Crystal, Symmetry, Case, Functional, Remark, Result
C, "Fd-3m, No. 227", "shear displacement of 1/2[1-10] across the (111) slip plane, shuffle-set slip, εzz = −3% (z along the slip-plane normal), with the work term for the corresponding constant stress", PBEsol on r²SCAN geometries, not checked against measurements, γus (normal and lateral relaxation) 9922 mJ/m²
Ru(0001) with 1 ML of H in fcc sites, -, "N atom (in C6H18N3Sn; bonded to 2 C and Sn; one of 2 alike) of reacted Sn(NMe2)4 (split into C6H18N3Sn (on Ru) and C2H7N (with H from the slab, with no bond to the surface)), surface coverage 0.99 nm⁻²", PBEsol ΔSCF on r²SCAN+rVV10 geometries, "not checked against measurements; other products may be lower; a charge-transfer final state, so the main line may lie higher", N 1s BE shift vs. N bonded to 2 C and Sn in Sn(NMe2)4(g) (WF of adsorbate-free surface added) -0.95 eV
V_O defect in the interface region of Al2O3 on Si(001), -, "4.3 Å into the amorphous Al2O3 from interface 1, the upper (001) face of Si against Al2O3, at a site bonded to 3 Al, Fermi level at the VBM of Si, against O2 molecules", r2SCAN meta-GGA, one site in one model; not checked against measurements, E_f (q = 0) 6.62 eV
gaseous AlH2(MeCp), -, 10 Pa in 100 Pa of N2, unimolecular rate theory on r²SCAN-D4//PBE0-D3(BJ), the same calculation in ωB97M-V missed its lab check on main-group rates, "upper bound on the total one-step unimolecular decomposition rate constant, as log10(k/s⁻¹), at 100 °C -12.3; upper bound on the total one-step unimolecular decomposition rate constant, as log10(k/s⁻¹), at 200 °C -6.7; upper bound on the total one-step unimolecular decomposition rate constant, as log10(k/s⁻¹), at 300 °C -3.3; upper bound on the total one-step unimolecular decomposition rate constant, as log10(k/s⁻¹), at 400 °C -0.8; temperature at which the upper bound on the total single-step unimolecular decomposition rate constant reaches 0.01 s⁻¹ 345 °C"
Rh, Fm-3m, "free-standing 0.76 nm thick (100) film, 4 atomic layers", RPBE on rescaled r²SCAN geometries, functionals differ widely on its moments, maximum atomic magnetic moment 0.33 μ_B; algebraically smallest magnetic moment on any atom (largest moment defined as positive) 0.09 μ_B; sum of local magnetic moments per 4-atom cell 0.84 μ_B
clean Si-Co-Si trilayer-terminated CoSi2(111), -, "surface Co atom (bonded to H and 7 Si; 0.6 Å below the adsorbate-free surface's top heavy atom) beside reacted H2Se (split into HSe (on Co and Si) and H (on Co)), surface coverage 0.91 nm⁻²", RPBE ΔSCF on r²SCAN+rVV10 geometries, "its lab check passed, but had no case like this; its calibration, in a metal, may not carry over; other products may be lower", Co 2p3/2 core-electron binding energy (CEBE) from EF on a scale anchored to one measured line 778.61 eV
a-InGaZnO (In:Ga:Zn = 2:1:1), -, "In atom (bonded to 4 O; to 5 O without the defect; 2.65 Å from the defect) at an O vacancy holding two H (charge 0; as two H on metals; the missing O was bonded to 4 In; nearest metals In at 1.9 Å, In at 2.4 Å, In at 2.6 Å, In at 3.5 Å and In at 3.6 Å)", r2SCAN meta-GGA, not checked against measurements; a learned potential made the glass; includes a lasting rearrangement of the glass; with the core hole its sign may differ, "initial-state In 1s core-level binding energy shift relative to the In average in the defect-free film 0.56 eV; In 1s binding energy shift in the initial-state approximation, relative to the same atom without the defect 0.34 eV"
"process e⁻ + S(NH2)2 → H2NS⁻ + NH2 (DEA, gas phase)", -, -, B2GP-PLYP-D3(BJ)//ωB97X-D3(BJ), not checked against measurements, 0 K thermochemical limit for the reaction 1.43 eV